With DD-PBE0, we obtain for Cl on O's site in amorphous In-Ga-Zn oxide (In:Ga:Zn = 4:1:1) (remark: a learned potential made the glass; not checked against measurements; the sites that gave a value needn't be typical) an intersite standard deviation of the energy change on filling the oxygen vacancy (per ½Cl2 consumed, vacant site charge +2, filled site charge +1, ε_F at the CBM) of 0.59 eV.
With HISS, we obtain for Cl on O's site in amorphous Ga-Zn oxide (Ga:Zn = 5:1) (remark: a learned potential made the glass; not checked against measurements; the sites that gave a value needn't be typical) an intersite standard deviation of the energy change on filling the oxygen vacancy (per ½Cl2 consumed, vacant site charge +2, filled site charge +1, ε_F at the CBM) of 0.82 eV.